DFT results

| formula | symmetry | system | theory | remark | result |
|---|---|---|---|---|---|
| (111) face of bare rhodium | - | ordered monolayer of the alkyne C10H18 (R-C≡CH → RCC* + ½ H2, R = octyl), areal density 5.36 nm⁻², 1-molecule supercell | rev-vdW-DF2 | this kind of calculation missed its lab check; such tilts were far too large | chain tilt with respect to the substrate normal 4 deg |
| monoclinic ZrO2 | P21/c | Ta on Zr's site, charge 0, spin 1/2, about C1 symmetry, nucleus: O with 3 Zr at 2.17 to 2.25 Å and 1 Ta at 2.23 Å, 2.23 Å from the atom with the most spin | HSE | - | smallest-magnitude principal value of the ¹⁷O hyperfine tensor -0.92 MHz; ¹⁷O principal hyperfine coupling constant (middle by magnitude) 3.73 MHz; ¹⁷O HFC principal value A_ii (greatest in magnitude) 4.77 MHz; core spin-polarisation contribution to A_iso(¹⁷O) -0.01 MHz |